Simulation summary

In₃Ga₂As₂P₃ in R3m was studied in HSE06, where its calculated band gap equals 0.75 eV.
Li₄CaSb₂ in R3̄m was studied in HSE12, where its calculated band gap equals 1.43 eV.
GaSnSe in C2/m was studied in MS-PBEl, where its calculated band gap equals 0.00 eV.
Within HSE06, ZnHfN2 in I-42d is found to have a calculated band gap of 3.25 eV.